{"compound": "Fe14GaMn", "space_group": "Cmmm", "method": "r2SCAN", "number of electrons in occupied 4p states per Ga atom": 2.9, "centroid of the occupied Ga 4p PDOS (EF = 0) [eV]": -3.78}
{"compound": "Ga2InLa8", "space_group": "Immm", "method": "r2SCAN", "lightness (L*)": 85, "a* (CIELAB colour)": 0.00, "CIELAB yellow-blue coordinate b*": 1, "C* value in CIELAB color space": 1}